Crystal; Symmetry; System; Theory; Result
ordered W0.5Mo0.5S1.5Se0.5; #156; Fe substituting for Mo, 1 in every 4 substituted; PBE+D3(BJ); substitution energy 2.85 eV
CaMg4O5; #166; -; PBEsol; "lattice constant a 3.058 Å; lattice constant c 37.58 Å"
Ti2CN; #123; -; PBEsol; "lattice constant a 3.003 Å; lattice constant c 4.251 Å"
(11-20) Al2CS surface; #166; t_film = 8.0 Å; PBEsol; computed band gap 0.00 eV